{"compound": "second transition structure along the aqueous reaction pathway for F⁻-mediated In–N scission in InN modeled as an InF2(H2O)-NHIn(OH)2(H2O) cluster", "system": "3 further explicit waters, etchant at 1 mol/L, a path on which the metal first binds the new group; at this point: In-N breaks", "method": "ωB97M-V/SMD//B3LYP-D4", "In-N Wiberg bond order (bond to the leaving group)": 0.10, "intrinsic atomic orbital charge on the central In [e]": 1.62, "intrinsic atomic orbital charge on the leaving N [e]": -1.03}